Computed values

At the HSE06 on r2SCAN geometries level, tellurium on the phosphorus sublattice at the P-core 30° Shockley partial dislocation in InP [F-43m] (Burgers vector 1/6⟨112⟩, line along ⟨110⟩, glide plane (111), core structure: glide set, with its core atoms paired along the line, one defect per 16.7 Å of line) (remark: the same calculation in r2SCAN missed its lab check in Si; includes the potential of a charged line, which depends on the cell) shows a binding energy to the dislocation (positive if they attract, charge +1) of 0.10 eV.
According to HSE06 on r2SCAN geometries, As-core undissociated 60° dislocation with Fe on the Ga site, in GaAs [F-43m] (Burgers vector 1/2⟨110⟩, line along ⟨110⟩, glide plane (111), core structure: glide set, with a 5/7 ring and a single period, one defect per 16.0 Å of line) (remark: the same calculation in r2SCAN missed its lab check in Si; includes the potential of a charged line, which depends on the cell) has a binding energy to the dislocation (positive if they attract, Fermi level 0.17 eV above the valence band) of 1.13 eV and a binding energy to the dislocation (positive if they attract, Fermi level 1.08 eV above the valence band) of 0.42 eV.
At the r2SCAN level, F_C substitutional defect in the C core of a pure-edge Lomer dislocation in SiC [F-43m] (Burgers vector 1/2⟨110⟩, line along ⟨110⟩, glide plane (001), core structure: 5/7 ring, one defect per 12.3 Å of line) (remark: this method missed its lab check in Si; may be much too strong, as the cell's other dislocations add to the shear; an electronic state is unsure; the crystal between the cell's cores is strongly sheared) shows a binding energy to the dislocation (positive if they attract, Fermi level at mid-gap, charge +1 at the core and +2 in the bulk) of 2.42 eV, a binding energy to the dislocation (positive if they attract, charge +3) of 1.09 eV and a binding energy to the dislocation (positive if they attract, charge +1) of 2.43 eV.
At the r2SCAN on PBEsol geometries level, Ga on W's site at the ⟨100⟩ edge dislocation in W [Im-3m] (Burgers vector ⟨100⟩, line along ⟨011⟩, glide plane (011), one defect per 8.9 Å of line) (remark: this method missed its lab check) shows a binding energy to the dislocation (positive if they attract) of 1.81 eV.